Computed values

the gas-phase protolysis TaH2Cp2F + HF → TaHCp2F2 + H2 by ωB97M-V//ωB97X-D3(BJ) (remark: this method missed its lab check on transition metals' reaction enthalpies) → reaction enthalpy at 298 K -90.3 kJ/mol, Gibbs energy of reaction at 100 °C and 1 bar -84.7 kJ/mol, Gibbs energy of reaction at 200 °C and 1 bar -83.3 kJ/mol, Gibbs energy of reaction at 300 °C and 1 bar -82.1 kJ/mol, Gibbs energy of reaction at 400 °C and 1 bar -81.0 kJ/mol
tetragonal P42/nmc HfO₂ with Ca and Ta substituting 3.12% and 6.25% of the cations, respectively, relaxed lattice parameters and positions (zero stress), one Hf₂₉Ta₂CaO₆₄ SQS, no configurational averaging by HSE (remark: not checked against measurements; the tetragonal cell is distorted, and is tetragonal only on average) → shortest edge of the pseudocubic cell 5.086 Å, middle edge of the pseudocubic cell 5.091 Å, longest edge of the pseudocubic cell 5.149 Å
cation-codoped polar orthorhombic HfO₂ containing Si (6.25% of cation sites) and Ti (6.25% of cation sites), stress-free, one Hf₂₈Si₂Ti₂O₆₄ SQS, homogeneous ferroelectric reversal along the tetragonal-mediated path by LDA (remark: not checked against measurements; the polar phase is strongly distorted; the tetragonal structure is distorted) → switching barrier 29.6 meV per formula unit, energy of the reversed state relative to the start, with the dopants left in place 9.3 meV per formula unit, spontaneous polarization (half the charge switched along c) 39.7 μC/cm²
monoclinic zirconia, substitutional strontium on the zirconium site next to substitutional nitrogen on the oxygen site, charge +2, spin 1/2, on the O site with 3 Zr at a mean 2.09 Å, about C1 symmetry, nucleus: O with 4 Zr at 2.13 to 2.28 Å, 2.55 Å from the atom with the most spin by r2SCAN on HSE06 geometries (remark: in a test radical the isotropic part was over 25% off the all-electron value) → isotropic ¹⁷O hyperfine coupling a -10.4 MHz, axial ¹⁷O hyperfine coupling b (A∥ = a + 2b) -3.59 MHz